* Ba2CaPbTi4O12 [No. 42]: MACE-MPA-0+D3(BJ) (machine-learned potential) (remark: doubtful: the cell and its end members may not have kept one structure) enthalpy of mixing ΔH_mix from the Pmm2 end members BaPbTi2O6 and BaCaTi2O6 -0.253 meV per atom